Task: estimate the r²SCAN-D4//ωB97X-D3(BJ) result for the gas-phase dissociative ionization e⁻ + W(NMe2) → W + NMe2⁺ + 2 e⁻ (remark: not checked against measurements; includes a large, rough spin-orbit shift; a ground state's spin is unsure; the ion is taken intact, though it has a lower isomer).
Answer: thermochemical onset at 0 K 11.62 eV

Task: estimate the ωB97M-V/SMD//B3LYP-D4 result for H2O2 oxidation of the Ge–Ge linkage of GeH2(GeH3)-GeH3 (a molecular model of germanium) in water (3 further explicit waters, etchant at 1 mol/L, one-step oxidation) (remark: this method missed its lab check; probably too high, as this functional overestimates saddles with a long O-O bond).
Answer: electronic energy of the transition state relative to the separated reactants (2 Ge-O bonds form, Ge-Ge breaks, O-O breaks and 4 H transfers) 132.1 kJ/mol

Task: estimate the HSE06-D3//r²SCAN+rVV10 result for HfCp(NMe2)3 adsorbed on fluorinated monoclinic HfO2(001), with 7.6 bridging F per nm² (coverage 0.95 per nm², intact) (remark: not checked against measurements; one of several forms of this termination; the surface is metastable, as it has a lower form).
Answer: adsorption energy, negative when adsorption is favourable -2.36 eV

Task: estimate the DFT (r2SCAN) result for an In atom (bonded to 5 O; 3.54 Å from the defect) at interstitial H (charge +1; as a hydroxyl; nearest metals Ga at 2.3 Å, Zn at 2.4 Å, Zn at 2.5 Å, Ga at 2.6 Å and Zn at 3.2 Å) in a-InGaZnO4 obtained at a quenching rate of 3 K ps⁻¹ (remark: not checked against measurements; a learned potential made the glass; without the cell's charged background, about 0.2 eV higher per unit of positive charge; with the core hole its sign may differ).
Answer: In 1s BE shift (initial state only) vs. mean In BE of the defect-free film 0.48 eV and initial-state In 1s core-level shift (CLS) from the same atom's binding energy in the pristine structure -0.02 eV